RPBE//rev-vdW-DF2 run on BH-covered Ru(10-11), 0.93 nm² cell finished: mean formation energy per adsorbate (1.1 per nm², against BH3(g) and H2(g)) = -2.09 eV, mean formation energy per adsorbate (4.3 per nm², against BH3(g) and H2(g)) = -1.98 eV, mean formation energy per adsorbate (7.6 per nm², against BH3(g) and H2(g)) = -1.84 eV, mean formation energy per adsorbate (9.7 per nm², against BH3(g) and H2(g)) = -1.76 eV, mean formation energy per adsorbate (11.9 per nm², against BH3(g) and H2(g)) = -1.70 eV, mean formation energy per adsorbate (15.1 per nm², against BH3(g) and H2(g)) = -1.63 eV